Simulation summary

compound  symmetry  system  method  remark  formation energy from the elements [eV/atom]  experimental value
AgAsClIn  I2₁2₁2₁, No. 24  -  SevenNet-0+D3(BJ) (machine-learned potential)  doubtful: it relaxed to a cell whose proportions differ from the given one's by over 8%  -0.26  -
GeLa₂O₇Si  Cm, No. 8  -  DFT-PBEsol  -  -2.93  -
GeO₈SiSn₂  Pmmm, No. 47  -  DFT (r2SCAN)  -  -1.96  -
Ga5Al2SbAs6  R3m  -  SevenNet-0 (machine-learned potential)  -  -0.34  -
Se₆Sn₂Zr  C2/m, No. 12  -  LAK  doubtful: it includes the strain energy of another functional's geometry  -0.67  -
Al₈Fe₄Tm  I4/mmm, No. 139  -  DFT-PBE  -  -0.43  -
Mn₃S₂Te  P3m1, No. 156  -  SevenNet-0 (machine-learned potential)  not the ground state  -0.36  -
Mo₂S₈TaW  P-6m2, No. 187  -  DFT (LDA)  doubtful: it includes the strain energy of another functional's geometry  -1.09  -
NaCl-type CdTe  -  -  RPBE  -  -0.29  CdTe (zincblende, F-43m): formation enthalpy -22.1 kcal/mol, or -0.479 eV/atom
Al₃As₂InSb₂  Pmm2, No. 25  -  SCAN  -  -0.33  -
PdSe₂  Pbca, No. 61  -  rev-vdW-DF2  doubtful: the cell's symmetry or starting geometry may have kept it from a lower structure  -0.27  -
O₂Si  I4/mmm, No. 139  -  DFT-PBEsol  -  -2.75  O2Si (alpha quartz, P3121): formation enthalpy -910.94 kJ/mol, or -3.1471 eV/atom
SSeSn  -  two-dimensional structure  MS2  -  -0.45  -
HfNbO₆Sr₂  P4/mmm, No. 123  -  DFT-PBEsol  -  -3.17  -
CrMnO₆Y₂  P2₁/c, No. 14  -  PBE+U  -  -3.13  -
AlCu  R-3m, No. 166  -  DFT-PBEsol  -  -0.12  AlCu (η2, C2/m): formation enthalpy -39.9 kJ/mol
PtS₃SeSn  Ima2, No. 46  -  DFT (r2SCAN)  -  -0.47  -
BiInO₂Te  I4mm, No. 107  -  DFT-PBE  -  -0.87  -
O₄TaW  Cmmm, No. 65  -  DFT-PBEsol  -  -2.29  -
rutile O₂Sn  -  started as Imma  MACE-MPA-0 (machine-learned potential)  -  -1.82  formation enthalpy -580.7 kJ/mol (tetragonal, 298 K)
cubic TiS2  Fd-3m  -  SevenNet-0 (machine-learned potential)  -  -1.28  TiS2 (A (low-temperature solid), P-3m1): formation enthalpy -407.1 kJ/mol (298 K)
HfMoO₅  I4mm, No. 107  -  RPBE  doubtful: it includes the strain energy of another functional's geometry  -2.30  -
SnZnS2  Cm  -  PBE+D3(BJ)  -  -0.55  -
CaMn₃Si₇  R-3c, No. 167  -  DFT-PBE  -  -0.17  -
MoO₈RuTiW  Pm, No. 6  -  DFT-PBEsol  -  -2.08  -
As₂Ga₃Sb  Pm, No. 6  -  MACE-MPA-0+D3(BJ) (machine-learned potential)  -  -0.23  -
S₃W  Pm-3m, No. 221  -  PET-MAD-S 1.6 (machine-learned potential)  -  -0.09  -
SnWO5  I4mm  -  PW91  -  -1.70  -
Ba2LaRuO6  R-3  -  DFT (r2SCAN)  not the ground state  -2.65  -
CIn₆S  P-6m2, No. 187  -  MACE-MPA-0 (machine-learned potential)  -  0.43  -
Mn₂O₉Sr₃V  R-3m, No. 166  -  PBE+U  -  -2.59  -
Cs₂NbO₆Ta  P4/mmm, No. 123  -  DFT (LDA)  -  -2.72  -